Computed values

Within vdW-DF-C09, tetragonal SnGe$_{2}$Si$_{5}$ (I$\bar{4}$2m, tetragonal) is found to have a formation energy per atom of 0.06 eV per atom.
Within MS0, cubic TiMo$_{3}$ (Fm$\bar{3}$m, cubic) is found to have a formation energy per atom of -0.11 eV per atom.
cubic Fe$_{4}$AlGe$_{3}$ (Im$\bar{3}$m, cubic) was studied in DFT (PBEsol), where its formation energy per atom equals -0.21 eV per atom.
Within rVV10, Ba4Mg4Cu3Ag (I4mm) (remark: doubtful: it includes the strain energy of another functional's geometry) is found to have a formation energy per atom of -0.12 eV per atom.
Within r²SCAN+SOC, rhombohedral Zn$_{3}$CdSSe$_{3}$ (R3m, rhombohedral) (remark: doubtful: it includes the strain energy of another functional's geometry) is found to have a formation energy per atom of -0.58 eV per atom.
trigonal Zr$_{4}$CN$_{3}$ (P$\bar{3}$m1, trigonal) was studied in HSE06 hybrid DFT (remark: doubtful: it includes the strain energy of another functional's geometry), where its formation energy per atom equals -1.56 eV per atom.
Within MACE-MPA-0 (machine-learned potential), hexagonal TaRhP (P$\bar{6}$2m, hexagonal) is found to have a formation energy per atom of -0.82 eV per atom.
Within r²SCAN+D3(BJ), CaCu2GaGe (I4mm) is found to have a formation energy per atom of -0.38 eV per atom.
BaAlGaO4 (P1) was studied in HSE06 hybrid DFT, where its formation energy per atom equals -2.73 eV per atom.
monoclinic ZrWMoN$_{2}$ (Cc, monoclinic) was studied in SG4, where its formation energy per atom equals -0.77 eV per atom.
CdMg4SSe4 (I-4m2) was studied in r2SCAN meta-GGA, where its formation energy per atom equals -1.36 eV per atom.
LaIr3Pt2 (P6/mmm) was studied in r2SCAN meta-GGA, where its formation energy per atom equals -0.58 eV per atom.
Within rev-vdW-DF2, tetragonal Ti$_{2}$MoPd (P4/mmm, tetragonal) is found to have a formation energy per atom of -0.43 eV per atom.
rhombohedral SrZnNBr (R$\bar{3}$m, rhombohedral) was studied in PET-MAD-S 1.6+D3(BJ) (machine-learned potential), where its formation energy per atom equals -0.96 eV per atom.
Within PET-MAD-S 1.6 (machine-learned potential), MgCd2Se3 (P63mc) is found to have a formation energy per atom of -1.00 eV per atom.
Within MACE-MPA-0 (machine-learned potential), monoclinic SrCa$_{2}$Ni$_{3}$Si$_{6}$ (C2/m, monoclinic) is found to have a formation energy per atom of -0.57 eV per atom.